| formula | space group | system | theory | calculated energy gap [eV] |
|---|---|---|---|---|
| AcAsCdO | #129 | - | HSE06 | 1.66 |
| PdPt3W2(110) slab | #25 | t_film = 9.0 Å | PBEsol | 0.00 |
| Ge6MoV2(001) slab | #21 | t_film = 13.2 Å | HSE12s | 0.00 |
| Ta6W5Co | Immm | - | HSE12 | 0.00 |
| BaGa2Mg3(100) slab | #12 | t_film = 7.7 Å | HSE03 | 0.00 |
| MgV5Ru6 | - | (001) film, about 13 Å thick ({110} on the underlying cubic axes), with Ni for the outermost Ru | HSE06 | 0.00 |
| As2C2Nb3Ti | #156 | - | HSE06 | 0.00 |
| Ca2Pd6Sb3 | P-62m | (10-10) surface, 19.7 Å film | v2-sregTM | 0.00 |